Crystal, System, Method, Remark, Result
"substrate-free ZrO2 film 5 cation layers thick, cut parallel to the (111) plane of the monoclinic P21/c crystal", after adsorption of 1 NH3 per 49 Å² on each of the two surfaces, r2SCAN+rVV10, not checked against measurements; sensitive to the arrangement of H; the k-mesh can miss a band edge, "electron affinity (from the bulk band edge, mean of both faces) 1.92 eV"
"substrate-free Hf0.5Zr0.5O2 film with a thickness of 2 cation layers, cut parallel to the (100) plane of the polar Pca21 crystal", "c as the polar axis, Hf layers alternating with Zr layers, each surface carrying 2 adsorbed H2O per 26 Å²", r2SCAN+rVV10, not checked against measurements; sensitive to the arrangement of H; the k-mesh can miss a band edge, "electron affinity (from the bulk band edge, polarization's positive face) 1.54 eV; electron affinity (from the bulk band edge, polarization's negative face) 1.70 eV"